When the (100) surface of AuCu5 (Cmmm) (3.7 Å film) is calculated with HSE06, the density of states within about 0.2 eV of the Fermi level is 0.250 states/eV per atom.
When a (110) surface slab of Ni1 Y2 Zn1 (approx. thickness 10 Å, Sc instead of the outermost Y) is calculated with vdW-DF-cx, the density of states within about 0.2 eV of the Fermi level is 0.820 states/eV per atom.
When the (100) facet of F8 Ni1 Pd2 (No. 12) (4.5 Å thick film) is calculated with r2SCAN (remark: not the ground state), the density of states within about 0.2 eV of the Fermi level is 0.474 states/eV per atom, the spin polarisation near the Fermi level is -69.79 % and the largest spin moment on one atom is 1.011 μB.
When the (100) facet of Bi1 Pd8 Pt2 (No. 12) (13.8 Å thick film) is calculated with r2SCAN, the density of states within about 0.2 eV of the Fermi level is 1.135 states/eV per atom.
When the (100) facet of Al2 Ga1 V5 (No. 139) (3.7 Å thick film) is calculated with r2SCAN, the density of states within about 0.2 eV of the Fermi level is 1.217 states/eV per atom.
When Mg1 Rh1 Sc1 Zn1 (No. 216) is calculated with BEEF-vdW, the density of states within about 0.2 eV of the Fermi level is 0.617 states/eV per atom and the mean Fermi velocity is 5.667 10⁵ m/s.
When the (110) surface of IrCo2Al (P4/mmm) (7.4 Å film) is calculated with HSE06 (remark: doubtful), the density of states within about 0.2 eV of the Fermi level is 0.265 states/eV per atom.
When the (101) facet of Bi1 O2 Tb2 (No. 139) (3.7 Å thick film) is calculated with BEEF-vdW, the density of states within about 0.2 eV of the Fermi level is 1.648 states/eV per atom, the spin polarisation near the Fermi level is -78.09 % and the largest spin moment on one atom is 5.720 μB.
We ran PBEsol on the (100) facet of C1 N2 Ti3 (No. 129) (9.0 Å thick film) and found that its density of states within about 0.2 eV of the Fermi level is 0.408 states/eV per atom.
We ran mBEEF on the (110) facet of Cu3 Ni1 (No. 123) (5.3 Å thick film) and found that its density of states within about 0.2 eV of the Fermi level is 0.649 states/eV per atom.
We ran BEEF-vdW on a (110) surface slab of Al1 Co1 Ti1 V1 (approx. thickness 8 Å, Ga instead of the outermost Al) and found that its density of states within about 0.2 eV of the Fermi level is 0.730 states/eV per atom, its spin polarisation near the Fermi level is 23.94 % and its largest spin moment on one atom is 2.095 μB.
We ran r2SCAN on the (110) surface of IrNiSi (F-43m) (11.5 Å film) and found that its density of states within about 0.2 eV of the Fermi level is 0.549 states/eV per atom.
When Hf2 Ir1 (No. 139) is calculated with LDA, the density of states within about 0.2 eV of the Fermi level is 0.606 states/eV per atom and the mean Fermi velocity is 4.068 10⁵ m/s.
We ran PBEsol on the (001) facet of Ba2 O4 V1 (No. 139) (19.9 Å thick film) and found that its density of states within about 0.2 eV of the Fermi level is 0.420 states/eV per atom, its spin polarisation near the Fermi level is 83.72 % and its largest spin moment on one atom is 0.626 μB.
When Mg8La (I4/mmm) is calculated with HSEsol, the density of states within about 0.2 eV of the Fermi level is 0.330 states/eV per atom.
We ran r2SCAN on the (010) facet of Ga3 Ge2 Pt1 Sc2 Y1 (No. 38) (17.8 Å thick film) and found that its density of states within about 0.2 eV of the Fermi level is 0.322 states/eV per atom.
We ran LDA on the (110) facet of Te4 Ti1 (No. 124) (18.2 Å thick film) and found that its density of states within about 0.2 eV of the Fermi level is 0.366 states/eV per atom.
When the (10-11) surface of Ir3Sn4 (R-3m) (7.1 Å film) is calculated with optPBE-vdW (remark: doubtful), the density of states within about 0.2 eV of the Fermi level is 0.463 states/eV per atom.
When the (10-10) surface of Zr2N (P-3m1) (11.3 Å film) is calculated with LDA, the density of states within about 0.2 eV of the Fermi level is 1.049 states/eV per atom.
We ran PBEsol on Ag8 Rh1 (No. 139) and found that its density of states within about 0.2 eV of the Fermi level is 0.393 states/eV per atom.
When the (110) facet of Heusler TaNi$_{2}$Ga (8.4 Å thick film) is calculated with r²SCAN+rVV10, the density of states within about 0.2 eV of the Fermi level is 0.673 states/eV per atom.
When the (101) surface of BaLa4 (I4/mmm) (11.0 Å film) is calculated with HSEsol, the density of states within about 0.2 eV of the Fermi level is 1.372 states/eV per atom.
We ran LDA on AgCu2Al4 (R-3m) and found that its density of states within about 0.2 eV of the Fermi level is 0.279 states/eV per atom.
When the (11-20) surface of IrCu3 (R-3m) (7.8 Å film) is calculated with HSE06 (remark: doubtful), the density of states within about 0.2 eV of the Fermi level is 0.378 states/eV per atom.
We ran r²SCAN+SOC on the (100) facet of C1 Hf5 N4 (No. 12) (13.9 Å thick film) and found that its density of states within about 0.2 eV of the Fermi level is 0.263 states/eV per atom.
When the (110) facet of Cu1 Ni1 Rh1 Zn1 (No. 216) (8.2 Å thick film) is calculated with LDA, the density of states within about 0.2 eV of the Fermi level is 1.390 states/eV per atom, the spin polarisation near the Fermi level is -30.86 % and the largest spin moment on one atom is 0.356 μB.
We ran vdW-DF2 on Ba2 Cu3 O2 Se2 (No. 139) and found that its density of states within about 0.2 eV of the Fermi level is 0.248 states/eV per atom.
When Ru2 Si4 Zr3 (No. 12) is calculated with HSE06, the density of states within about 0.2 eV of the Fermi level is 0.341 states/eV per atom.
We ran PBEsol on the (110) facet of Ag4 Al3 (No. 12) (8.3 Å thick film) (remark: doubtful) and found that its density of states within about 0.2 eV of the Fermi level is 0.288 states/eV per atom.
We ran LDA on the (111) facet of Al2 C1 Y6 (No. 225) (22.1 Å thick film) and found that its density of states within about 0.2 eV of the Fermi level is 0.699 states/eV per atom.
We ran r2SCAN on Ag1 Ba1 Mg1 (No. 139) and found that its density of states within about 0.2 eV of the Fermi level is 0.701 states/eV per atom.
When a (0001) surface slab of Co1 Pd1 (approximately 8 Å thick, {111} in cubic notation, with platinum replacing the outermost palladium) is calculated with LDA, the density of states within about 0.2 eV of the Fermi level is 1.077 states/eV per atom, the spin polarisation near the Fermi level is -55.81 % and the largest spin moment on one atom is 1.744 μB.